the reaction Hacac* → acac* + H* on Al/Ir-terminated IrAl(110) (Hacac: acetylacetone (enol), acac: acetylacetonate) was studied in harmonic transition-state theory on RPBE//rev-vdW-DF2 (remark: the reactant is unbound in this method, so this means little), where its log10 of the forward rate constant in s⁻¹ (200 °C) equals 9.3, its log10 of the forward rate constant in s⁻¹ (300 °C) equals 9.9 and its log10 of the forward rate constant in s⁻¹ (400 °C) equals 10.3. NH3* → NH2* + H* on Mo(110) precovered with 6.2 Br/nm² (surface cell area 1.12 nm²) was studied in harmonic transition-state theory on r²SCAN+rVV10//rev-vdW-DF2 (remark: the same calculation in rev-vdW-DF2 missed its lab check on clean surfaces' barriers), where its log10 of the forward rate constant in s⁻¹ (200 °C) equals 3.2, its log10 of the forward rate constant in s⁻¹ (300 °C) equals 4.8, its log10 of the forward rate constant in s⁻¹ (400 °C) equals 6.0 and its log10 of the backward rate constant in s⁻¹ (300 °C, per site at unit coverages) equals -1.4. Within harmonic transition-state theory on RPBE//rev-vdW-DF2, the reaction RuCl2(CO)2* → RuCl(CO)2* + Cl* on Ru(0001) is found to have a log10 of the forward rate constant in s⁻¹ (200 °C) of 11.8, a log10 of the forward rate constant in s⁻¹ (300 °C) of 12.0, a log10 of the forward rate constant in s⁻¹ (400 °C) of 12.1 and a log10 of the backward rate constant in s⁻¹ (300 °C, per site at unit coverages) of 11.0. Within harmonic transition-state theory on optB88-vdW//rev-vdW-DF2, the reaction Al(CH3)2Cl* → Al(CH3)Cl* + CH3* on Al-terminated θ-CuAl2(001) precovered with 15.7 Al per nm² (surface cell area 1.46 nm²) (remark: the same calculation in rev-vdW-DF2 missed its lab check on clean surfaces' barriers; may be too fast, as any rise to the separated fragments isn't counted) is found to have a log10 of the forward rate constant in s⁻¹ (200 °C) of 9.9, a log10 of the forward rate constant in s⁻¹ (300 °C) of 10.4, a log10 of the forward rate constant in s⁻¹ (400 °C) of 10.7 and a log10 of the reaction probability per collision from the gas (300 °C) of 0.0.